Simulation summary

Calculations on Sc2TiSnO7 [Cm] with PBEsol yield a Voigt–Reuss–Hill shear modulus of 43.28 GPa, a Young's modulus E in the Hill approximation of 116.7 GPa, a Poisson's ratio from the Hill-averaged bulk and shear moduli of 0.349, a longitudinal sound velocity v$_{l}$ (polycrystalline) of 6.763 km/s and a v$_{t}$ (polycrystal) of 3.261 km/s.
Calculations on In$_{4}$HgSb$_{4}$S [R3m] with r2SCAN yield an E$_{f}$ of -0.2 eV/atom.
With LDA, we obtain for hexagonal InFeO3 [P63/mmc] (at 3 GPa) (remark: not the ground state) a DOS within ~0.2 eV of E$_{F}$ of 0.633 states/eV per atom, a spin polarization P close to the Fermi level of -83.55 % and a maximum atom-resolved spin moment of 2.229 Bohr magnetons.
With r2SCAN, we obtain for MgSi2 [R-3m] an in-plane ρλ product of 24.78 10⁻¹⁶ Ω m² and an out-of-plane (c-axis) ρλ product of 12.70 10⁻¹⁶ Ω m².